Calculated properties

According to PBEsol, the (0001) surface of α-quartz BeF2 [P3121] (8.7 Å film) has a calculated smallest direct gap of 7.009 eV.
At the HSE06@PBE level, ordered WSe₀.₅Te₁.₅ [C2/m] shows a calculated smallest direct gap of 1.424 eV.
At the HSE06@PBE level, Na2CdSnS4 [I-42m] shows a calculated smallest direct gap of 3.139 eV.
According to HSE06@PBE, a freestanding sheet of ordered W₀.₅Mo₀.₅Se₀.₅Te₁.₅ [P2₁/m] (2L) has a calculated smallest direct gap of 1.496 eV.
According to PBE+D3(BJ), MgIn₂Se₄ (magnesium indium selenide) [R-3m] has a calculated smallest direct gap of 0.419 eV.
According to PBE+D3, a freestanding sheet of BiSbSe₃ [Cm] (2L) has a calculated smallest direct gap of 0.508 eV.
At the r²SCAN level, the (001) surface of MgSiO₃ (magnesium metasilicate) [C2/m] (film thickness 11.1 Å) shows a calculated smallest direct gap of 3.397 eV. In experiments on bulk MgSiO3 (enstatite, Pbca), the band gap is 8.8 eV (300 K, normal-incidence specular reflectance).
According to HSE06, the (11-20) surface of wurtzite cadmium monosulfide (film thickness 10.3 Å) has a calculated smallest direct gap of 2.761 eV. Measurements on bulk CdS (P63mc) find a band gap of 2.4 eV (bulk).